Computed values

orthorhombic Au4Ag3 (Immm), (001) surface plane, 10.0 Å thick film by EAM (force field) -> surface energy 1.33 J m⁻²
LuScO3 (P63/mmc), (11-20) surface, 7.0 Å film by SevenNet-l3i5+D3(BJ) (machine-learned potential) -> surface energy 1.52 J m⁻²
tetragonal AuO (I41/a), (110) surface plane, 4.8 Å thick film by WC (remark: doubtful: it includes the strain energy of another functional's geometry) -> surface energy 1.01 J m⁻²
TaAuAg (P4/nmm), (110) surface, 6.0 Å film by r2SCAN -> surface energy 1.71 J m⁻²